Simulation summary

DFT (r2SCAN) predicts that HfNbSi4C6 (Cm) has a density of states within about 0.4 eV of the Fermi level of 0.298 states/eV per atom.